When hexagonal CGaTiV (#186) (spin-orbit: if heavy) is calculated with phonons alone in r2SCAN, at 300 K, the r2SCAN electron-phonon resistivity at 300 K, SOC-corrected where applicable is 24.99 μΩ-cm and the electron mean free path λ at 300 K (r2SCAN, with any SOC correction) is 9.6 nm.
We ran the Boltzmann equation for a metal (on r2SCAN's electron-phonon coupling, with PBEsol's spin-orbit correction) on trigonal C2Hf3N (#164) (spin-orbit: if heavy) and found that its r2SCAN electron-phonon resistivity at 300 K, SOC-corrected where applicable is 10.42 μΩ-cm, its lowest principal value of ρe-ph at 300 K from r2SCAN with any correction for spin-orbit interaction is 8.92 μΩ-cm, its r2SCAN electrical resistivity anisotropy ratio (max/min, including any SOC correction) is 1.76, its electron mean free path λ at 300 K (r2SCAN, with any SOC correction) is 16.0 nm, its Drude momentum relaxation time of electrons at 300 K in r2SCAN, with any spin-orbit coupling correction included is 15.8 fs and its ρ(300 K) for 8 nm × 8 nm wire (r2SCAN, SOC-corrected where applicable) is 26.0 μΩ-cm.
We ran phonons alone in r2SCAN, at 300 K on hexagonal Be4NbTc (#186) (spin-orbit: if heavy) and found that its r2SCAN electron-phonon resistivity at 300 K, SOC-corrected where applicable is 53.40 μΩ-cm and its electron mean free path λ at 300 K (r2SCAN, with any SOC correction) is 6.2 nm.
When trigonal C2HfTa3 (#164) (spin-orbit: if heavy) is calculated with the Boltzmann equation for a metal (on r2SCAN's electron-phonon coupling, with PBEsol's spin-orbit correction), the r2SCAN electron-phonon resistivity at 300 K, SOC-corrected where applicable is 49.66 μΩ-cm, the lowest principal value of ρe-ph at 300 K from r2SCAN with any correction for spin-orbit interaction is 41.63 μΩ-cm, the r2SCAN electrical resistivity anisotropy ratio (max/min, including any SOC correction) is 1.94, the electron mean free path λ at 300 K (r2SCAN, with any SOC correction) is 4.1 nm, the τ_Drude(300 K) is 8.06 fs and the ρ(300 K) for 8 nm × 8 nm wire (r2SCAN, SOC-corrected where applicable) is 57.2 μΩ-cm.
When orthorhombic Ca2IrSr (#62) (spin-orbit: if heavy) is calculated with the Boltzmann equation for a metal (on r2SCAN's electron-phonon coupling, with PBEsol's spin-orbit correction), the r2SCAN electron-phonon resistivity at 300 K, SOC-corrected where applicable is 56.51 μΩ-cm, the phonon contribution to the resistivity at T = 300 K along the best-conducting axis is 41.63 μΩ-cm, the electrical resistivity anisotropy ratio (max/min) is 2.03, the electron mean free path λ at 300 K (r2SCAN, with any SOC correction) is 7.4 nm, the Drude momentum relaxation time of electrons at 300 K in r2SCAN, with any spin-orbit coupling correction included is 19.8 fs and the ρ(300 K) for 8 nm × 8 nm wire (r2SCAN, SOC-corrected where applicable) is 71.7 μΩ-cm.
We ran the Boltzmann equation for a metal (on r2SCAN's electron-phonon coupling, with PBEsol's spin-orbit correction) on cubic SnTl3Zr12 (#229) (spin-orbit: if heavy) and found that its r2SCAN electron-phonon resistivity at 300 K, SOC-corrected where applicable is 41.65 μΩ-cm, its phonon contribution to the resistivity at T = 300 K along the best-conducting axis is 41.65 μΩ-cm, its electrical resistivity anisotropy ratio (max/min) is 1.00, its electron mean free path λ at 300 K (r2SCAN, with any SOC correction) is 4.5 nm, its Drude momentum relaxation time of electrons at 300 K in r2SCAN, with any spin-orbit coupling correction included is 9.9 fs and its ρ(300 K) for 8 nm × 8 nm wire (r2SCAN, SOC-corrected where applicable) is 64.1 μΩ-cm.
We ran phonons alone in r2SCAN, at 300 K on orthorhombic CaSrZn (#62) (spin-orbit: if heavy) and found that its r2SCAN electron-phonon resistivity at 300 K, SOC-corrected where applicable is 44.21 μΩ-cm and its electron mean free path λ at 300 K (r2SCAN, with any SOC correction) is 5.0 nm.
When orthorhombic Mg2ScZn (#51) (spin-orbit: if heavy) is calculated with phonons alone in r2SCAN, at 300 K, the r2SCAN electron-phonon resistivity at 300 K, SOC-corrected where applicable is 28.28 μΩ-cm and the electron mean free path λ at 300 K (r2SCAN, with any SOC correction) is 5.9 nm.